According to DFT (r2SCAN), Mg2Rh3Zn (space group Cmmm) has a Vzz(Mg) of 0.07 ×10²¹ V/m², a quadrupole asymmetry parameter for magnesium of 0.91, an abs(CQ) for Mg of 0.323 MHz, a highest ν_NQR(Mg) of 0.087 MHz, a Vzz(Zn) of 0.43 ×10²¹ V/m² and a quadrupole asymmetry parameter for zinc of 0.99.
At the DFT (r2SCAN) level, SrMoNiP2 (space group I-4m2) shows a Vzz(Sr) of -3.97 ×10²¹ V/m², a quadrupole asymmetry parameter for strontium of 0.00, an abs(CQ) for Sr of 29.3 MHz, a highest ν_NQR(Sr) of 4.88 MHz, a Vzz(Mo) of 3.63 ×10²¹ V/m² and a quadrupole asymmetry parameter for molybdenum of 0.00.
According to DFT (r2SCAN), FeCuSb2 (space group P-3m1) has a Vzz(Sb) of 10.5 ×10²¹ V/m², a quadrupole asymmetry parameter for antimony of 0.26, an abs(CQ) for Sb of 138 MHz and a highest ν_NQR(Sb) of 40.9 MHz.
According to DFT (r2SCAN), Ca3NiZn (space group C2/m) has a Vzz(Ni) of -1.62 ×10²¹ V/m², a quadrupole asymmetry parameter for nickel of 0.20, an abs(CQ) for Ni of 6.36 MHz, a highest ν_NQR(Ni) of 3.20 MHz, a Vzz(Zn) of -1.12 ×10²¹ V/m² and a quadrupole asymmetry parameter for zinc of 0.95.
According to r²SCAN+rVV10, Cs3SbS4·H2O (space group P21/c) has a Vzz(Sb) of 1.14 ×10²¹ V/m², a quadrupole asymmetry parameter for antimony of 0.89, an abs(CQ) for Sb of 14.9 MHz, a highest ν_NQR(Sb) of 4.01 MHz, a Vzz(O) of -13.2 ×10²¹ V/m² and a quadrupole asymmetry parameter for oxygen of 0.84.
At the DFT (r2SCAN) level, WRhPt2 (space group Pmmn) shows a Vzz(W) of 8.79 ×10²¹ V/m², a quadrupole asymmetry parameter for tungsten of 0.77, a Vzz(Rh) of 5.61 ×10²¹ V/m² and a quadrupole asymmetry parameter for rhodium of 0.84.
At the DFT (r2SCAN) level, AgIn(SO4)2 (space group C2/m) shows a Vzz(S) of -2.99 ×10²¹ V/m², a quadrupole asymmetry parameter for sulfur of 0.17, an abs(CQ) for S of 5.02 MHz and a highest ν_NQR(S) of 2.52 MHz.
At the DFT (r2SCAN) level, Ti2RhN (space group R-3m) shows a Vzz(N) of 0.08 ×10²¹ V/m², a quadrupole asymmetry parameter for nitrogen of 0.00, an abs(CQ) for N of 0.038 MHz and a highest ν_NQR(N) of 0.029 MHz.
At the r²SCAN+U level, BiMgCo3O8 (space group R-3m) shows a Vzz(Bi) of -36.9 ×10²¹ V/m², a quadrupole asymmetry parameter for bismuth of 0.00, an abs(CQ) for Bi of 376 MHz, a highest ν_NQR(Bi) of 62.7 MHz, a Vzz(Mg) of 0.077 ×10²¹ V/m² and a quadrupole asymmetry parameter for magnesium of 0.00.
At the r²SCAN+rVV10 level, Pb3Bi2Se6 (space group R-3m) shows a Vzz(Bi) of 0.39 ×10²¹ V/m², a quadrupole asymmetry parameter for bismuth of 0.00, an abs(CQ) for Bi of 4.02 MHz and a highest ν_NQR(Bi) of 0.669 MHz.
At the DFT (r2SCAN) level, ordered YGa2.5Al0.5 (space group I4/mmm) shows a Vzz(Y) of -0.70 ×10²¹ V/m², a quadrupole asymmetry parameter for yttrium of 0.30, a Vzz(Al) of 2.40 ×10²¹ V/m², a quadrupole asymmetry parameter for aluminum of 0.00, an abs(CQ) for Al of 8.51 MHz and a highest ν_NQR(Al) of 2.55 MHz.
According to DFT (r2SCAN), Hf2Rh2Ag (space group P4/mbm) has a Vzz(Ag) of 12.8 ×10²¹ V/m² and a quadrupole asymmetry parameter for silver of 0.00.
According to DFT (r2SCAN), GdZnIn (space group P63/mmc) has a Vzz(Gd) of -6.68 ×10²¹ V/m², a quadrupole asymmetry parameter for gadolinium of 0.00, an abs(CQ) for Gd of 205 MHz, a highest ν_NQR(Gd) of 103 MHz, a Vzz(Zn) of 5.16 ×10²¹ V/m² and a quadrupole asymmetry parameter for zinc of 0.00.
According to DFT (r2SCAN), ZrRhCu (space group Cmcm) has a Vzz(Cu) of 4.82 ×10²¹ V/m², a quadrupole asymmetry parameter for copper of 0.04, an abs(CQ) for Cu of 25.7 MHz and a highest ν_NQR(Cu) of 12.8 MHz.
According to DFT (r2SCAN), Sc3RhPd2Sn3 (space group P-62m) has a Vzz(Pd) of 11.4 ×10²¹ V/m², a quadrupole asymmetry parameter for palladium of 0.00, an abs(CQ) for Pd of 181 MHz, a highest ν_NQR(Pd) of 54.4 MHz, a Vzz(Sn) of 8.83 ×10²¹ V/m² and a quadrupole asymmetry parameter for tin of 0.36.
At the r²SCAN+rVV10 level, MgH2Cl2 (space group C2/m) shows a Vzz(Mg) of 0.24 ×10²¹ V/m², a quadrupole asymmetry parameter for magnesium of 0.03, an abs(CQ) for Mg of 1.15 MHz, a highest ν_NQR(Mg) of 0.346 MHz, a Vzz(H) of 3.26 ×10²¹ V/m² and a quadrupole asymmetry parameter for hydrogen of 0.00.